First-principles data

Q: What does r²SCAN+rVV10 give for Ba2Sn2Sb2As [#12]?
A: The nearest neighbours (Sn–As) is 2.69 Å, the nearest neighbours (Sn–Sb) is 2.90 Å and the nearest neighbours (Ba–As) is 3.30 Å.

Task: estimate the r²SCAN result for Ca4Mg3In2 [P-3m1].
Answer: nearest neighbours (Mg–In) 3.05 Å, nearest neighbours (Ca–In) 3.20 Å and nearest neighbours (Ca–Mg) 3.36 Å

Task: estimate the r²SCAN result for Y4MgAg5 [#123].
Answer: nearest neighbours (Mg–Ag) 2.96 Å and nearest neighbours (Y–Ag) 3.13 Å

Q: What does r²SCAN give for Cs4OsO6 [#167]?
A: The nearest neighbours (Os–O) is 1.86 Å and the nearest neighbours (Cs–O) is 2.91 Å.